DFT results

1. ordered Cd₀.₇₅Zn₀.₂₅S [P3m1], -2.4% biaxial strain in the (0001) plane: DFT-LDA hole mass (harmonic mean over directions) 0.338 m_e, energy relative to the unstrained cell 9.472 meV/atom, mean in-plane stress, positive in tension -2.717 GPa
2. CaCl2-type CaBr₂ [Pnnm], -1% uniaxial strain along [010]: GLLB-SC hole mass (harmonic mean over directions) 1.031 m_e